{"formula": "CdFe2F6", "sg": "P42/mnm", "case": "start: r²SCAN", "xc": "G0W0@r2SCAN", "band gap by G0W0 from r2SCAN [eV]": 3.20, "least direct gap within one spin by G0W0 from r2SCAN [eV]": 3.20, "splitting of the conduction edge between the spins by G0W0 from r2SCAN [eV]": 0.00, "splitting of the valence edge between the spins by G0W0 from r2SCAN [eV]": 0.00}
{"formula": "monoclinic VMg3O4", "sg": "P2/c, monoclinic", "case": "start: r²SCAN", "xc": "G0W0@r2SCAN", "band gap by G0W0 from r2SCAN [eV]": 3.43, "least direct gap within one spin by G0W0 from r2SCAN [eV]": 3.43, "splitting of the conduction edge between the spins by G0W0 from r2SCAN [eV]": 0.00, "splitting of the valence edge between the spins by G0W0 from r2SCAN [eV]": 0.00}
{"formula": "rhombohedral TiFe2MnO6", "sg": "R3, rhombohedral", "case": "start: r²SCAN", "xc": "G0W0@r2SCAN", "band gap by G0W0 from r2SCAN [eV]": 1.50, "least direct gap within one spin by G0W0 from r2SCAN [eV]": 1.54, "splitting of the conduction edge between the spins by G0W0 from r2SCAN [eV]": 1.15, "splitting of the valence edge between the spins by G0W0 from r2SCAN [eV]": 0.92}
{"formula": "orthorhombic MoAlO4", "sg": "Cmmm, orthorhombic", "case": "start: r²SCAN", "xc": "G0W0@r2SCAN", "band gap by G0W0 from r2SCAN [eV]": 1.44, "least direct gap within one spin by G0W0 from r2SCAN [eV]": 1.48, "splitting of the conduction edge between the spins by G0W0 from r2SCAN [eV]": 0.00, "splitting of the valence edge between the spins by G0W0 from r2SCAN [eV]": 0.00}
{"formula": "rhombohedral FeAlB2O6", "sg": "R-3, rhombohedral", "case": "start: r²SCAN", "xc": "G0W0@r2SCAN", "band gap by G0W0 from r2SCAN [eV]": 4.07, "least direct gap within one spin by G0W0 from r2SCAN [eV]": 4.07, "splitting of the conduction edge between the spins by G0W0 from r2SCAN [eV]": 0.00, "splitting of the valence edge between the spins by G0W0 from r2SCAN [eV]": 0.00}
{"formula": "monoclinic double perovskite CoPb2TeO6", "sg": "P2_1/c, monoclinic", "case": "start: r²SCAN", "xc": "G0W0@r2SCAN", "band gap by G0W0 from r2SCAN [eV]": 2.84, "least direct gap within one spin by G0W0 from r2SCAN [eV]": 2.84, "splitting of the conduction edge between the spins by G0W0 from r2SCAN [eV]": 0.00, "splitting of the valence edge between the spins by G0W0 from r2SCAN [eV]": 0.00}